formula; symmetry; system; method; remark; result; experiment
tetragonal Ga2V6C (101) surface; I4/mmm; 13.2 Å thick; PBEsol+DMFT; -; "largest lasting moment of a d shell in the paramagnet 0.432 μB; largest instantaneous moment of a d shell 1.984 μB; mass enhancement of the quasiparticles 1.365"; -
tetragonal CoRu4Ta2Ti3; P4mm; neutral Ti-on-Ta antisite defect (site 1 of 2), supercell size: 40 atoms; PBEsol; -; density of states within about 0.4 eV of the Fermi level 0.840 states/eV per atom; -
monoclinic TiZrTeSe2S; P2/m; -; OFR2; -; density of states within about 0.4 eV of the Fermi level 0.291 states/eV per atom; -
tetragonal MgC2; P4_2/mnm; Ta-for-Mg substitution, 1/16 substitution; r2SCAN; -; net spin moment of the cell 1 μB; -
IrO3; R-3c; neutral Ir vacancy, 32-atom cell; HSE06; -; density of states within about 0.4 eV of the Fermi level 0.304 states/eV per atom; -
orthorhombic PbSnS2; Pmmm; neutral Sn-on-Pb antisite defect (site 1 of 2), 24-atom cell, μi = μi(pure element); vdW-DF-cx; doubtful: it includes the strain energy of another functional's geometry; formation energy 0.2 eV; -
Zr4O; Pm-3m; C substituting for O, 1 in 7; r2SCAN; -; substitution energy 4.0 eV; -
tetragonal HfGeO4; I4_1/a; Pd-for-Hf substitution, 1/8 substitution; HSE06; -; "calculated widest gap near the Fermi level 2.945 eV; calculated gap between filled and empty levels 2.426 eV"; -
tetragonal Cu2LuSi2 (100) surface; I4/mmm; 7.7 Å thick; r2SCAN-L; -; calculated band gap 0.0 eV; bulk Cu2LuSi2 (I4/mmm): band gap = 0 eV (a metal, no gap)
CuAuYSi2; -; (100)-oriented slab, approximately 10 Å thick, with Ag on the outermost Au sites; r2SCAN; -; density of states within about 0.2 eV of the Fermi level 0.339 states/eV per atom; -
tetragonal Pd4WV; P4/mmm; -; PET-OMAD-S (machine-learned potential); without LO-TO splitting; highest zone-center phonon 277 cm⁻¹; -
tetragonal FeF3; I4_1/amd; Zn-for-Fe substitution, 1/8 substitution; r2SCAN; -; substitution energy 2.3 eV; -